First-principles data

ScSbSe$_2$Te, two-dimensional (2D) nanosheet, strained +2% along both in-plane axes by PBE -> strain-induced change in total energy 5.699 meV/atom, mean normal membrane stress (tension positive) 1.646 N/m
rutile tin dioxide, +1.5% biaxial strain parallel to (001) by PET-OMat-S (machine-learned potential) -> strain-induced change in total energy 4.445 meV/atom, average in-plane stress (σ$_{xx}$ + σ$_{yy}$)/2 (tensile > 0) 3.648 GPa
Sn$_2$GeSi (Pmm2), +1% biaxial strain parallel to (001) by LDA -> strain-induced change in total energy 1.571 meV/atom, average in-plane stress (σ$_{xx}$ + σ$_{yy}$)/2 (tensile > 0) 0.917 GPa
molybdenum disulfide (MoS$_2$), two-dimensional (2D) nanosheet, strained +2.4% along both in-plane axes by PET-MAD-S 1.6 (machine-learned potential) -> strain-induced change in total energy 17.23 meV/atom, mean normal membrane stress (tension positive) 3.648 N/m